First-principles data

La4TeSe3At4 (space group Cm, monoclinic)
functional: r2SCAN+D3(BJ)
computed band gap: 2.30 eV